1. rhombohedral TlHoS2 in No. 166: HSE06 (remark: 4f levels left out) calculated electronic band gap 2.0 eV
2. orthorhombic Ba2PO3N in No. 62: r²SCANh volume per atom 16 A^3/atom
3. monoclinic Cu(CO)(HSO4) in No. 14, (100) face: r²SCAN+rVV10 ionization energy 6.5 eV
4. SrScPt in P4/nmm: RPA on RPBE's orbitals, for r²SCAN+rVV10's lowest face surface energy in the random phase approximation 0.43 J/m2
5. yttrium hafnate pyrochlore: HSE06 calculated minimum direct band gap 4.81 eV
6. La2SnO5 in Pnma: r2SCAN formation energy per atom -3.0 eV/atom
7. orthorhombic MnFe4 in No. 69, (101) face: r2SCAN γ_surf 2.1 J/m2
8. tetragonal In4PbBi4 in No. 87, (301) face: RPBE (remark: relaxed again to a volume 8% larger than its try's) RPBE-calculated hydrogen adsorption energy ΔE_H* 0.34 eV, adsorption energy of OH calculated with the RPBE functional 0.29 eV, E_ads(H) − E_ads(OH) (RPBE) 0.05 eV
9. CdZn4O5 in I-4m2: DD-RSH-CAM with spin-orbit coupling calculated minimum direct energy gap less the fundamental gap with the dielectric-dependent range-separated hybrid DD-RSH-CAM 0.00 eV
10. trigonal Ti2SnO6 in No. 162, B at the Ti position: the study of a defect (r²SCAN, against HSE06's band edges) defect formation energy (DFE) with E_F at the center of the band gap, under defect-favoring growth conditions 1.40 eV
11. orthorhombic CuVO4 in No. 74: r²SCAN+U+rVV10 magnetic moment 0.0 μ_B/atom
12. monoclinic As4Te4 in No. 14: r²SCAN+rVV10 G 10 GPa, elastic modulus 24 GPa
13. tetragonal LiTi4N5 in No. 87, (001) face, slab: large: the study of adsorption in BEEF-vdW (on RPBE's structures) BEEF-vdW ensemble uncertainty in the O adsorption energy 0.38 eV
14. ZnPtF6 in R-3: HSE06 calculated electronic band gap 4.4 eV
15. orthorhombic Mn16O31F in No. 42: r²SCAN+U G 117 GPa, elastic modulus 301 GPa
16. Y5MgAl3 in P63/mcm: r2SCAN crystal density 3.94 g/cc, energy relative to the most stable decomposition products 29 meV atom⁻¹, cohesive energy 4.01 eV/atom, density of states at the Fermi level 0.80 per eV per atom
17. monoclinic CuCdAlTe3 in No. 8, (51-2) face: r2SCAN γ_surf 0.3 J/m2
18. orthorhombic SnPOF7 in No. 61, Si at the P position: r²SCAN+rVV10, against HSE06's band edges donor level below the CBM 5.92 eV, classical capture barrier 0.28 eV, acceptor-related photoluminescence band maximum ħω_max 1.76 eV
19. eta2-CuAl in No. 12, (40-1) face: PBEsol workfunction 4.4 eV
20. orthorhombic TiIrO4 in No. 65, neutral O vacancy: r2SCAN formation energy of a vacancy of the most electronegative species 3.76 eV, net magnetic moment of the vacancy supercell relative to the pristine supercell 0.00 μ_B
21. tetragonal LiAg2PS4 in No. 121: r2SCAN shallow-donor binding energy in the hydrogenic effective-mass approximation 69.0 meV, effective donor Bohr radius a_D 12.4 Å, static relative permittivity ε_r screening a point charge 8.5
22. rhombohedral Ta7V6 in No. 166: r2SCAN surface energy γ of the lowest-energy face in its most stable termination 2.44 J/m2, Φ (lowest-energy face, lowest-energy termination) 4.08 eV
23. orthorhombic Co2Ge (dicobalt germanide) in No. 62: r2SCAN minimum swap energy ΔE_swap over pairs of unlike atoms 1.14 eV
24. rhombohedral VSe2 (vanadium(IV) selenide) in No. 160: r²SCAN+rVV10 (remark: the magnetic order is undecided) magnetic moment 0.0 μ_B/atom
25. orthorhombic NbWB in No. 63, (001) face: r2SCAN γ_surf 3.8 J/m2
26. stibnite diantimony trisulfide: an optimally tuned hybrid (PBE-based, with a spin-orbit correction) min. direct gap minus E_g (optimally tuned hybrid DFT) 0.11 eV
27. monoclinic AgVF6 in No. 12: HSE06 calculated electronic band gap 2.2 eV
28. tetragonal Tb5Cu2Bi in No. 140: r2SCAN formation energy per atom -0.4 eV/atom
29. cubic BaAu4Sn12 in No. 204, (301) face: r2SCAN γ_surf 0.7 J/m2
30. orthorhombic Ba3SiS5 in No. 62, N at the S position: the study of a defect (r²SCAN+rVV10, against HSE06's band edges) defect formation energy (DFE) with E_F at the center of the band gap, under defect-favoring growth conditions 1.83 eV
31. half-Heusler yttrium palladium bismuthide, (210) face: r2SCAN γ_surf 1.1 J/m2
32. orthorhombic Ba3AlP3 in No. 64: r2SCAN crystal density 4.11 g/cc, energy relative to the most stable decomposition products -38 meV atom⁻¹, cohesive energy 4.08 eV/atom